crystal; case; theory; remark; ⁶⁷Zn quadrupole coupling constant (C_Q) [MHz]; quadrupolar asymmetry
amorphous InGaZnO4 (cooled at 3 K/ps); "Zn atom (neighbours O at 1.89, 1.94, 2.11 and 2.13 Å; nearest metal Ga at 2.73 Å; 3.78 Å from the defect) at an O vacancy (charge +2; the missing O was bonded to 2 Ga and 1 Zn; nearest metals Ga at 1.9 Å, Zn at 1.9 Å, Ga at 2.0 Å, Zn at 3.2 Å and Zn at 3.3 Å)"; HSE06 on r2SCAN geometries; "such values missed their lab check; a learned potential made the glass"; -27.9; 0.76